DFT results

formula	space group	system	theory	remark	result
CH₄	I-43m	P = 1 GPa	r²SCAN+D3(BJ)	doubtful: two programs disagree under rVV10	V/N 8 Å3/atom
BaPdS3	P63/mmc	-	PBE0+SOC	-	calculated direct band gap 1.715 eV
VIrRhCo	Pmmm	P = 8 GPa	v2-sregTM	-	calculated electronic band gap 0.0 eV
W₂CrSe₄Te₂	P3m1	-	r²SCAN+rVV10	-	V/N 22 Å3/atom
Hf₃Si₅Ge	C2	-	DFT (PBEsol)	-	lowest ω_opt(Γ) (< 0 if imaginary) 96.02 cm⁻¹
Pb₃Sc₄O₉	R3	-	hybrid DFT (HSE06)	doubtful: it includes the strain energy of another functional's geometry	ΔEf -2.6 eV atom⁻¹
YCuSi	P6₃/mmc	-	DFT (r2SCAN)	-	incompressibility 101 GPa
Pb₅Se₄Te	R3m	-	BEEF-vdW	doubtful: it includes the strain energy of another functional's geometry	ΔEf -0.4 eV atom⁻¹
Ba₂NbO₄	I4/mmm	-	SevenNet-0 (machine-learned potential)	-	elastic constant C44 33.39 GPa; Voigt-Reuss-Hill Poisson ratio ν_VRH 0.293; longitudinal sound velocity vl (polycrystalline) 4.719 km/s; transverse elastic wave velocity in the polycrystal 2.551 km/s; Debye temperature derived from elastic moduli 331.1 K
NaUS₄	R-3m	-	SevenNet-l3i5 (machine-learned potential)	-	elastic constant C11 79.25 GPa; elastic constant C12 80.59 GPa; elastic constant C13 17.54 GPa; elastic constant C33 27.97 GPa; elastic constant C44 8.40 GPa
Sr₃IrO₆	Fm-3m	-	vdW-DF-C09	doubtful: it includes the strain energy of another functional's geometry	ΔEf -2.3 eV atom⁻¹
Pt3TeSe3S2	Cm	-1.5% biaxial strain in the (010) plane	DFT (PBEsol)	-	unit-cell edge length a 11.79 angstrom; unit cell dimension b 3.763 angstrom; cell length c 8.139 angstrom; D_calc 9.377 g/cc; mean NN distance 2.454 angstrom; minimum distance from Pt to its nearest neighbors 2.383 angstrom